{"compound": "In4GaN5", "space_group": "Imm2", "system": "(100) surface, 6.9 Å film", "method": "r2SCAN+SOC", "γ_surf [J/m²]": 1.53}
{"compound": "As3BGa4Sb2", "space_group": "R3m", "system": "neutral H at an interstitial site (H_i), supercell of 40 atoms", "method": "DFT (PBEsol)", "remark": "doubtful", "net spin magnetic moment per cell [μB]": 0.185, "maximum atom-resolved spin moment [μB]": 0.032}
{"compound": "MoNTa", "space_group": "P4/nmm", "system": "(110) face, d_slab = 10.8 Å", "method": "r2SCAN+SOC", "mean density of states in a window of roughly ±0.2 eV centred on EF [states/eV per atom]": 0.351}
{"compound": "GaLa3Zn2", "space_group": "P4/mmm", "system": "substitutional Li impurity at the Zn site (Li_Zn), 1 out of 8", "method": "hybrid DFT (HSE06)", "mean density of states in a window of roughly ±0.4 eV centred on EF [states/eV per atom]": 0.736}